First-principles data

| compound | system | theory | remark | outward translational energy of desorbed BrAl (estimated, 3.66 eV recoil) [eV] | outward translational energy of desorbed BrAl (estimated, 4.298 eV recoil) [eV] | outward translational energy of desorbed BrAl (estimated, 4.597 eV recoil) [eV] |
|---|---|---|---|---|---|---|
| initially bare Al(111), then modified (added Br: 1.2 per nm²) | recoil ejection of Br from the surface, kick along the outward normal to the Br atom, which has 1 Br-Al bond to the surface and is outermost, 0.83 nm² cell at 0 K | r2SCAN molecular dynamics | not checked against measurements | 0.11 | 0.60 | 0.55 |